Calculated properties

With r²SCAN, we obtain for rhombohedral P₂TeZr₃ (R3̄m, no. 166) an α_sol (flat surface) of 45 %, a negative of the ratio of the real to the imaginary part of the permittivity at 633 nm of 0.06, a reflectance (633 nm) of 55 %, a 633 nm reflectivity contrast between light polarizations of 5 points and a second-largest principal plasma energy ħω_p as a fraction of the largest of 1.

Calculations on Pb2SbTe (R-3m) with r²SCAN yield an α_sol (flat surface) of 32 %, a negative of the ratio of the real to the imaginary part of the permittivity at 300 nm of 2.11, a reflectance (300 nm) of 74 %, a visible light transmittance of a film 10 nm thick of 10 % and a 300 nm reflectivity contrast between light polarizations of 1 points.

With r²SCAN, we obtain for trigonal intermetallic PdPt₂In₆ (P3̄m1, no. 164) an α_sol (flat surface) of 24 %, a negative of the ratio of the real to the imaginary part of the permittivity at 633 nm of 1.82, a reflectance (633 nm) of 77 %, a visible light transmittance of a film 10 nm thick of 48 %, a 633 nm reflectivity contrast between light polarizations of 0 points and a second-largest principal plasma energy ħω_p as a fraction of the largest of 1.

Calculations on tetragonal intermetallic Mg₂Pt₃ZnSn₃ (I4̄m2, no. 119) with r2SCAN+rVV10 yield an α_sol (flat surface) of 23 %.